First-principles data

At the WC level, CoCuAl3 in P3m1 shows a density of states within about 0.2 eV of the Fermi energy of 0.273 states/eV per atom.

According to vdW-DF-cx, the (100) surface plane of ZrNiGe2 in Pmn21 (thickness t = 5.9 Å) has a work function φ of 4.0 eV.

According to PBEsol, Pd5Pt3Ge4Si4 in Pm has a density ρ of 10.29 g cm⁻³, an average distance from each atom to its closest neighbor of 2.446 Å, a lattice parameter β (conventional cell) of 90.05 degrees, an average nearest-neighbor distance around Pt (CN = 10) of 2.685 Å and an average nearest-neighbor distance around Pd (CN = 10) of 2.696 Å.

At the r2SCAN+D3(BJ) level, the Zn_Hg defect in HgSe in P3221 (1 out of 12) shows a substitutional energy of -0.7 eV.

At the r²SCAN level, the Ge_Ga defect in a sheet of ordered In0.5Ga0.5Te (11.1% Ge substitution) (remark: doubtful) shows a total magnetization of the cell of 0.500 μB and a largest local magnetic moment (spin contribution) of 0.060 μB.

At the PBE level, the (010) surface plane of ordered Zr0.5Ti0.5Si in Pmc21 (thickness t = 5.2 Å) shows an average distance from each atom to its closest neighbor of 2.525 Å, a slab thickness between the outermost nuclei of 4.236 Å and a closest atom–atom distance of 2.403 Å.

According to HSE06, Ge2BiSbTe4Se in Cm (remark: doubtful: it includes the strain energy of another functional's geometry) has a mixing energy relative to Ge2BiSbTe5 and Ge2BiSbSe5 in the Cm structure of -0.659 meV/atom.

According to PBE, the P_S defect (site 4 of 4) in CdZn2S2Se in Cm (25% P substitution) has a unit-cell parameter a of 15.21 Å, a b lattice parameter of 3.918 Å, a unit cell dimension c of 9.723 Å, an average nearest-neighbor distance at the 4-coordinate dopant site of 2.444 Å and a relative change in volume per atom of -0.063 %.